DFT results

DFT-r2SCAN run on Cd3ZnSe3Te (space group Pmm2, #25), neutral Se vacancy (V_{Se}) (site 1 of 3), 32 atoms per supercell, pure elements as reference finished: defect formation energy = 3.16 eV
r2SCAN-L run on NbFe4Pd (space group F-43m, #216), neutral Nb-on-Pd antisite defect (Nb_{Pd}), 24 atoms per supercell, pure elements as reference (remark: doubtful: it includes the strain energy of another functional's geometry) finished: defect formation energy = -0.15 eV
DFT-r2SCAN run on Sr3CaRh8 (space group Cm), neutral Rh vacancy (site 2 of 4), 36-atom cell, from the pure elements finished: defect formation energy = 1.09 eV
SevenNet-0 (machine-learned potential) run on Mg2BiN (space group R-3m, #166), neutral Bi self-interstitial (Bi_{i}), 28 atoms per supercell, pure elements as reference finished: defect formation energy = 2.34 eV
PET-OMat-S (machine-learned potential) run on La3Pt2NiIn3 (space group P31m, #157), neutral Ni-on-Pt antisite defect (Ni_{Pt}), 27 atoms per supercell, pure elements as reference finished: defect formation energy = 1.65 eV
DFT-PBEsol run on Ta2W2Ru (space group I4/mmm, #139), neutral Ru vacancy (V_{Ru}), 25 atoms per supercell, pure elements as reference finished: defect formation energy = 2.33 eV
vdW-DF-cx run on NaAsS2 (space group Cc, #9), neutral Na vacancy (V_{Na}), 32 atoms per supercell, pure elements as reference (remark: doubtful: it includes the strain energy of another functional's geometry) finished: defect formation energy = 3.78 eV
DFT-r2SCAN run on CsYCdBr6 (space group P312, #149), neutral Br self-interstitial (Br_{i}), 27 atoms per supercell, pure elements as reference finished: defect formation energy = 0.54 eV
DFT (LDA) run on BiAs3 (space group R-3m, #166), neutral As vacancy (V_{As}), supercell of 32 atoms, under arsenic-rich conditions finished: defect formation energy = 1.02 eV
DFT-PBEsol run on CuHgInTe3 (space group Cm, #8), neutral Cu self-interstitial (Cu_{i}), 36 atoms per supercell, pure elements as reference (remark: doubtful) finished: defect formation energy = 1.05 eV
PET-OMAD-S (machine-learned potential) run on Zr2V3Al (space group R-3m, #166), neutral vanadium vacancy (Vac_{V}), 24 atoms per supercell, pure elements as reference finished: defect formation energy = 1.55 eV
DFT-PBEsol run on Ca2ZnGa3Al4 (space group P-4m2, #115), neutral Ga self-interstitial (Ga_{i}), 30 atoms per supercell, pure elements as reference finished: defect formation energy = 1.96 eV